compound & space group & case & theory & remark & result \\
\hline
F-covered amorphous SiO2 (4.1 F atoms/nm²) & - & ligand transfer F* + Si(CH3)4 → CH3* + SiF(CH3)3, which hands CH3 to a top Si atom (originally bonded to 3 O and 1 F), 1.45 nm² surface cell & r2SCAN+rVV10 & one patch of a glass that a learned potential made & Bader charge of the reacting F atom at the transition state -0.89 e; Bader charge of the reacting C atom at the transition state -0.86 e \\
InGaZnO4 & P2/m & Al on Zn's site next to a vacancy of O, with its cations ordered, on the O site with 2 Ga + 2 Zn neighbours at a mean 2.03 Å, net spin 1 μB at charge +2 and 0 μB at charge +1, in a metastable form at charge +2 & HISS & one charge is never the lowest (negative U); the pair isn't bound at some charges; such values missed their lab check & vertical emission energy if radiative (electron capture at charge +2) 0.45 eV; vertical photoionization energy (electron release from charge +1) 3.24 eV; vertical emission energy if radiative (hole capture at charge +1) 0.80 eV; vertical photoionization energy (hole release from charge +2) 3.59 eV \\
SiHN(CH3)2 on the (111) surface of molybdenum & - & - & RPBE//rev-vdW-DF2 & the same calculation in rev-vdW-DF2 missed its lab check & formation energy (against CH4(g), NH3(g), SiH4(g) and H2(g)) 0.16 eV \\
Si(111), with one H on each top Si atom & - & reaction Si-H* + SiCl4 → Si-SiCl3* + HCl (ligand exchange on a hydrogen-ended surface), 1.15 nm² cell & RPBE//r2SCAN+rVV10 & not checked against measurements & activation barrier (from the adsorbed state) 3.12 eV; transition-state energy (relative to the separated reactants) 3.27 eV; reverse barrier (from the adsorbed products) 2.22 eV; overall barrier (largest rise from any state to a later one, desorption included) 3.27 eV \\
gas-phase silylation reaction Ta(CH3)3Cl2 + SiH4 → Ta(SiH3)(CH3)2Cl2 + CH4 & - & - & CCSD(T)//ωB97X-D3(BJ) & not checked against measurements; its basis overbinds saddles with such heavy atoms, so the barrier is probably too low & activation enthalpy at 298 K (from separated reactants, singlet path) 115.9 kJ/mol \\
nickel disilicide & Fm-3m & diffusion of the Ge_Si-V_Si complex, path: the lowest for long-range travel & PBEsol & not checked against measurements & migration barrier at a hydrostatic volume change of -1.5% 1.320 eV; migration barrier at a hydrostatic volume change of +1.5% 1.247 eV; migration barrier at -2% biaxial strain in the (001) plane in the most favourable orientation 1.272 eV; migration barrier at +2% biaxial strain in the (001) plane in the most favourable orientation 1.227 eV; migration barrier at -1% strain under uniaxial stress along [100] in the most favourable orientation 1.286 eV; migration barrier at +1% strain under uniaxial stress along [100] in the most favourable orientation 1.272 eV \\
breaking of the Si–N bond of Si(OH)2-NH by a water molecule with the aid of H3PO4 in aqueous medium (silicon nitride modeled as the ring cluster Si(OH)2NH(SiH2NH)2) & - & microsolvated by 3 extra waters, 1 mol/L etchant, associative route & r2SCAN-D4/SMD//B3LYP-D4 & this method missed its lab check & Gibbs energy of the fourth transition state relative to the separated reactants (Si-N breaks, 25 °C) 28.6 kJ/mol; Gibbs energy of the product complex relative to the separated reactants (25 °C) -36.3 kJ/mol \\
free-standing HfO2 slab (parent phase: monoclinic P21/c, orientation: (-111), cation layers: 6) & - & 2-by-1 cell, both faces clean & r2SCAN+rVV10 & the same calculation in HSE06 missed its lab check; the k-mesh can miss a band edge & ionisation energy (from the bulk band edge, mean of both faces) 7.29 eV \\
O vacancy decorated with 2 H atoms near the amorphous Al2O3/amorphous In3GaZn2O8 interface & - & 0.4 Å into the a-Al2O3 from interface 1 & HSE06 & one site in one model; the passivant doesn't stay bonded at the defect; this method missed its lab check & isotropic H-1 hyperfine coupling of the atom with the most spin (charge state +3) 1377.0 MHz \\
self-trapped hole center in the peroxide configuration (q = +2) in amorphous In-Ga-Zn oxide (5:1:3 cation ratio) & - & on atoms within a few Å of an O site at the top of the valence band, originally bonded to Zn at 1.98 Å, Ga at 1.99 Å, Zn at 2.16 Å, In at 2.16 Å & HSE06 & a learned potential made the glass; not checked against measurements, and a related check on crystals missed; a single hole may be bound too weakly; one site in one model & effective correlation energy U -0.92 eV \\
Ge vacancy near the SiO2/Si0.75Ge0.25(001) interface (Si0.75Ge0.25 strained to Si) & - & in the Si0.75Ge0.25, 2.1 Å away from interface 1, site bonded to 1 germanium and 3 silicon atoms & TASK & one site in one model; shallow levels aren't counted; the defect moves or rebonds away from this site; includes a wider rearrangement of the stack; a lower state of another sort isn't counted & stable charge with the Fermi level at the VBM of Si0.75Ge0.25 0.00 e; stable charge with the Fermi level at the CBM of Si0.75Ge0.25 -2 e \\
a 5-atom Nb cluster on bare TiN(100) & - & lowest form found, unreacted with the surface & PBEsol & the same calculation in r2SCAN+rVV10 missed its lab check & binding energy per atom against isolated adatoms (positive if bound) 2.14 eV; energy to detach one atom as an isolated adatom 1.74 eV; energy per atom relative to the bulk metal 1.59 eV; energy to split into adsorbed clusters of 3 and 2 atoms 2.73 eV \\
reaction Ru(dmbd)(CO)3* → Ru(dmbd)(CO)2* + CO* on Ru(10-15) & - & dmbd: 2,3-dimethylbutadiene & harmonic transition-state theory on r2SCAN+rVV10//rev-vdW-DF2 & the same calculation in rev-vdW-DF2 missed its lab check on barriers; it probably has a faster way to split & log10 of the forward rate constant in s⁻¹ (200 °C) 9.0; log10 of the forward rate constant in s⁻¹ (300 °C) 9.8; log10 of the forward rate constant in s⁻¹ (400 °C) 10.3; log10 of the reaction probability per collision from the gas (300 °C) 0.0 \\
rutile TiO2 & - & (111) film strained 50% of the way to the lattice of WO2, space group C2/c, the ideal rutile cell's axes a ≤ b & PBEsol & not checked against measurements & lattice constant a 4.670 Å; lattice constant b 4.670 Å; lattice constant c 2.926 Å; volume per formula unit 31.89 Å³; largest deviation of a cell angle from 90° 1.8 degrees \\
(0001) surface of fluorinated α-Al2O3, 15.3 F atoms/nm² & - & reaction Al* + 3 F* + 3 H(Me2amd)(g) → Al vacancy + Al(Me2amd)3(g) + 3 HF(g) (Me2amd = N,N'-dimethylacetamidinate) at a top Al atom (originally bonded to 3 O and 3 F), 1.37 nm² surface cell & ωB97M-V//r2SCAN+rVV10 & r2SCAN+rVV10 missed its lab check on which materials etch & overall reaction energy per atom removed 5.61 eV \\
wet-chemical oxidation of SiGe by aqueous peracetic acid as modeled at the Si-H bond of the SiH2(GeH3)-H cluster & - & 3 additional explicit water molecules, 1 M etchant, stepwise oxidation & PBE0-D3(BJ)/SMD//B3LYP-D4 & this method missed its lab check & Gibbs energy barrier at 25 °C (largest rise from the reactants or any minimum reached first) 115.8 kJ/mol; log10 of the Eyring rate per bond in s⁻¹ (25 °C, 1 mol/L of etchant) -7.5 \\
amorphous SiO2 network averaging 1/6 OH group per Si atom (model stoichiometry Si36O75H6) & - & one H2O molecule, site of lowest insertion energy in one supercell, nearest atom of the unperturbed glass 2.45 Å from its center, tightest contact O–H 1.73 Å & PBE0-D3(BJ) on r2SCAN+rVV10 geometries & not checked against measurements; the glass is a bond-switching model & solution energy (from the free gas, negative if bound) -0.68 eV \\
oxygen vacancy in 3:2:1 amorphous In-Ga-Zn oxide (In:Ga:Zn cation ratio) & - & realization no. 7 of the 174-atom cell, electron chemical potential at the CBM, atomic reference ½O2 & DD-PBE0 & a learned potential made the glass; not checked against measurements & lowest formation energy plus long-range migration barrier (charge +2) 4.06 eV \\
monoclinic zirconium dioxide & - & substitutional aluminum on the zirconium site (Al_Zr), charge +1, spin 1, about C1 symmetry, nucleus: O with 3 Zr at 2.15 to 2.23 Å, 2.6 Å from the atom with the most spin & HSE06 & a lower, rearranged state exists & net p spin on the atom (in its PAW sphere) 0.647 electrons \\
uncharged aqueous species [Si(C6H5O2)2(OH)2] & - & tetrahedral, singlet, ligand bound by 2 phenolic O, protonated at phenolic O ×2; ligand, in any protonation state: catecholate & B3LYP-D4/C-PCM with no outer waters & - & shortest bond length from Si to the ligand's phenolic O 1.640 Å; longest bond length from Si to the ligand's phenolic O 1.650 Å; bond length from Si to hydroxide 1.624 Å \\
wurtzite aluminum nitride & P63mc & vacancy-zinc pair (V_Al–Zn_Al), lowest-energy state along the hop path & r²SCAN & the pair may not be bound; a rival form or path lies close; an unsure charge correction; not checked against measurements & relaxation volume (charge -4, Fermi level at the valence band top) 12.2 Å³; relaxation volume (charge -4, Fermi level at the conduction band bottom) -14.7 Å³ \\
the aqueous oxidation of the Si-Si bond of SiH(OH)-Si on an edge of a ten-atom cage cut from silicon and capped with H, as on a (100) face (a cluster model of silicon) by H2O2 & - & 3 further explicit waters, etchant at 1 mol/L, multistep oxidation & PBE0-D3(BJ)/SMD//B3LYP-D4 & this method missed its lab check; the change with temperature is unreliable & log10 of the Eyring rate per bond in s⁻¹ (80 °C, 1 mol/L of etchant) -0.1 \\
SiFI(ads) → SiF(ads) + I(ads) on Si-terminated TaSi2(10-12) & - & - & harmonic transition-state theory on rev-vdW-DF2 & this method missed its lab check on barriers; the surface itself rearranges & log10 of the backward rate constant in s⁻¹ (300 °C, per site at unit coverages) 4.7 \\
reaction HF* → F* + H* on Al-terminated θ-CuAl2(001) precovered with 10.9 F per nm² & - & surface cell area 1.46 nm² & RPBE//rev-vdW-DF2 & the layer has a lower arrangement that the search missed; the barrier may be too high, as the path starts above the reactants' lowest state; the surface itself rearranges; counts from the reactant's rearranged layer; the top may be too high, as its layer is in a higher form than the reactant's; the search may have missed a lower arrangement of the layer; may include a further rebuilding of the surface; the saddle is mainly another motion than the bond's breaking; the clean surface's value is doubtful & energy of the transition state less that on the clean surface, both relative to the gas 0.33 eV \\